According to r2SCAN+rVV10, C22H22N6O4 (P-1, triclinic) has a mean Bader basin volume (C) of 9.1 Å³, a mean Bader basin volume (H) of 5.7 Å³, a mean Bader basin volume (O) of 17.1 Å³ and a mean Bader basin volume (N) of 13.2 Å³.

At the r2SCAN+rVV10 level, Mg2NaRbAs2 (P4mm, tetragonal) shows a mean Bader basin volume (Rb) of 30.2 Å³, a mean Bader basin volume (Na) of 12.4 Å³, a mean Bader basin volume (Mg) of 6.8 Å³ and a mean Bader basin volume (As) of 51.1 Å³.

At the r²SCAN level, PtNiFeTi (Pmmm, orthorhombic) shows a mean Bader basin volume (Ti) of 9.1 Å³, a mean Bader basin volume (Fe) of 11.7 Å³, a mean Bader basin volume (Ni) of 12.3 Å³ and a mean Bader basin volume (Pt) of 19.3 Å³.

At the r2SCAN+rVV10 level, MnHfSe4 (P2/m) shows a mean Bader basin volume (Mn) of 10.5 Å³, a mean Bader basin volume (Hf) of 12.9 Å³ and a mean Bader basin volume (Se) of 29.0 Å³.

At the r²SCAN level, NbTaSc2Ge2 (P-4m2, tetragonal) shows a mean Bader basin volume (Sc) of 12.2 Å³, a mean Bader basin volume (Ta) of 18.2 Å³, a mean Bader basin volume (Nb) of 17.0 Å³ and a mean Bader basin volume (Ge) of 27.1 Å³.

According to r²SCAN, AlGa2Sc (P4/mmm, tetragonal) has a mean Bader basin volume (Sc) of 11.2 Å³, a mean Bader basin volume (Ga) of 20.2 Å³ and a mean Bader basin volume (Al) of 15.5 Å³.

At the r2SCAN+U level, NbU3K4O12 (Im-3m, cubic) shows a mean Bader basin volume (K) of 17.7 Å³, a mean Bader basin volume (U) of 15.1 Å³, a mean Bader basin volume (Nb) of 9.3 Å³ and a mean Bader basin volume (O) of 14.8 Å³.

At the r²SCAN level, Zn2Ca8P (C2/m, monoclinic) shows a mean Bader basin volume (Ca) of 25.4 Å³, a mean Bader basin volume (Zn) of 61.0 Å³ and a mean Bader basin volume (P) of 44.9 Å³.

At the r2SCAN+rVV10 level, Be2CaRb2Se4 (C2/m, monoclinic) shows a mean Bader basin volume (Rb) of 27.9 Å³, a mean Bader basin volume (Ca) of 13.3 Å³, a mean Bader basin volume (Be) of 2.6 Å³ and a mean Bader basin volume (Se) of 38.3 Å³.

At the r2SCAN+rVV10 level, Sr4SbBr5 (Immm, orthorhombic) shows a mean Bader basin volume (Sr) of 20.5 Å³, a mean Bader basin volume (Sb) of 53.5 Å³ and a mean Bader basin volume (Br) of 42.5 Å³.

At the r²SCAN level, V-phase Ni4Ti4Si7 shows a mean Bader basin volume (Ti) of 10.3 Å³, a mean Bader basin volume (Ni) of 12.0 Å³ and a mean Bader basin volume (Si) of 14.7 Å³.

At the r²SCAN level, MgSc4 (I4/m, tetragonal) shows a mean Bader basin volume (Sc) of 23.9 Å³ and a mean Bader basin volume (Mg) of 24.9 Å³.

According to r²SCAN, TiInBi (Ima2) has a mean Bader basin volume (Ti) of 13.3 Å³, a mean Bader basin volume (In) of 26.4 Å³ and a mean Bader basin volume (Bi) of 31.8 Å³.

According to r²SCAN, Sc8Te (P-62m, hexagonal) has a mean Bader basin volume (Sc) of 23.0 Å³ and a mean Bader basin volume (Te) of 36.0 Å³.

According to r²SCAN, Hf2TaAl (P4/mmm) has a mean Bader basin volume (Hf) of 17.1 Å³, a mean Bader basin volume (Ta) of 23.0 Å³ and a mean Bader basin volume (Al) of 20.7 Å³.

At the r²SCAN level, BaTa2O6 (Pbam) shows a mean Bader basin volume (Ba) of 23.1 Å³, a mean Bader basin volume (Ta) of 9.2 Å³ and a mean Bader basin volume (O) of 13.9 Å³.

According to r²SCAN, Al2Zn2Pd3 (R-3m, rhombohedral) has a mean Bader basin volume (Pd) of 21.1 Å³, a mean Bader basin volume (Zn) of 14.4 Å³ and a mean Bader basin volume (Al) of 7.0 Å³.

At the r2SCAN+U level, Mn3SrRb4F12 (Im-3m, cubic) shows a mean Bader basin volume (Rb) of 24.9 Å³, a mean Bader basin volume (Sr) of 15.5 Å³, a mean Bader basin volume (Mn) of 9.9 Å³ and a mean Bader basin volume (F) of 15.6 Å³.

According to r²SCAN, Ni14FeTa (P4/mmm, tetragonal) has a mean Bader basin volume (Ta) of 12.1 Å³, a mean Bader basin volume (Fe) of 10.1 Å³ and a mean Bader basin volume (Ni) of 11.0 Å³.

According to r²SCAN, NiSc3 (Pnma, orthorhombic) has a mean Bader basin volume (Sc) of 15.1 Å³ and a mean Bader basin volume (Ni) of 32.7 Å³.

According to r²SCAN, Cu4SrGe2 (Cmmm, orthorhombic) has a mean Bader basin volume (Sr) of 18.0 Å³, a mean Bader basin volume (Cu) of 14.2 Å³ and a mean Bader basin volume (Ge) of 20.8 Å³.

At the r2SCAN+U level, Pb2CoWO6 (C2/m) shows a mean Bader basin volume (Pb) of 19.0 Å³, a mean Bader basin volume (Co) of 8.9 Å³, a mean Bader basin volume (W) of 8.4 Å³ and a mean Bader basin volume (O) of 12.1 Å³.

At the r²SCAN level, Zr2Rh2O7 (Fd-3m, cubic) shows a mean Bader basin volume (Rh) of 12.8 Å³, a mean Bader basin volume (Zr) of 9.9 Å³ and a mean Bader basin volume (O) of 10.7 Å³.

According to r²SCAN, VTi5C4 (C2/m, monoclinic) has a mean Bader basin volume (Ti) of 11.6 Å³, a mean Bader basin volume (V) of 7.9 Å³ and a mean Bader basin volume (C) of 12.8 Å³.